Simulation summary

Within PET-MAD corrected by r2SCAN+rVV10, by classical dynamics, rhombohedral ScCuTl2Cl6 (space group R3, no. 146) (element: Cu, temperature: 600, vacancies: 0) is found to have a log₁₀ D*_Cu (600 K, perfect crystal, value or upper limit) of -5.29 log₁₀ of cm²/s, a log σ_ion (or upper bound) for Cu in the ideal lattice from DFT-corrected MLIP MD at T = 600 K of -1.20 S/cm and an Arrhenius activation energy of copper diffusivity in the pristine bulk crystal from MD simulations using a DFT-corrected machine-learning potential of 0.27 eV.

Tl2Cu9Se6 (space group P21/m) (element: Cu, temperature: 600, vacancies: 0) was studied in PET-MAD corrected by r2SCAN, by classical dynamics, where its log₁₀ D*_Cu (600 K, perfect crystal, value or upper limit) equals -6.04 log₁₀ of cm²/s and its Arrhenius activation energy of copper diffusivity in the pristine bulk crystal from MD simulations using a DFT-corrected machine-learning potential equals 0.40 eV.